crystal, space group, method, calculated E_g [eV]
RbK2PtO2, "Pnnm, no. 58", HSE, 1.6
Y2RhPtAl4, "Amm2, no. 38", r²SCAN, 0.0
PdAlTe2, R3m, r2SCAN+rVV10, 0.0
(NH3OH)3PO4, "R3c, no. 161", r2SCAN+rVV10, 5.8